At the LAK ΔSCF on r²SCAN geometries level, the nearest metal to an H on metal at interstitial H (charge -1) in InGaZnO4 in a low-density amorphous state at 5.53 g/cm³ (remark: not checked against measurements; a learned potential made the glass; some sites include a lasting rearrangement of the glass; most sites probably have a lower form) shows a 1σ scatter in ΔEB(In 3d) over 9 sites where the atom is In of 0.22 eV and a 1σ scatter in ΔEB(Zn 2p) over 15 sites where the atom is Zn of 0.29 eV.
According to DD-PBE0 on HSE06 geometries, an Al–H defect pair (Al(Si)–H(i)) in alpha-quartz SiO2 (P3_221) (+1 charge state, S = 1/2, symmetry close to C1) (remark: HSE06, which gave the structure, may spread the hole too far) has a summed spin population Σρ(Al) of -0.01 electrons, a summed spin population Σρ(H) of 0.00 electrons, a summed spin population Σρ(O) of 1.03 electrons and a summed spin population Σρ(Si) of -0.01 electrons.
According to r²SCAN ΔSCF on r²SCAN+rVV10 geometries, a surface Ru atom (bonded to 9 Ru, and to N of the adsorbate; 1.2 Å below the adsorbate-free surface's top heavy atom) beside intact adsorbed N2H4 on (2×2)-O_hcp/Ru(0001) at θ_O = 0.25 (surface coverage 0.99 nm⁻²) has a Ru 3d5/2 binding energy (referenced to the Fermi level, calibrated to one measured line) of 279.70 eV, an EB(Ru 3d5/2) − EB(substrate Ru 3d5/2) of -0.29 eV, an initial-state contribution to the Ru 3d5/2 core-level shift relative to the substrate peak of -0.28 eV and a final-state component of the Ru 3d5/2 CLS (referenced to the substrate line) of -0.01 eV.
According to RPA+rSE@PBEsol//r²SCAN+rVV10, aniline adsorbed on amorphous HfO2 with 6.7 F per nm² (molecular adsorbate, areal density 0.84 nm⁻²) (remark: not checked against measurements; one small patch, and a learned potential made the glass; the surface is metastable, as it has a lower form) has an adsorption energy, negative when adsorption is favourable of -1.60 eV.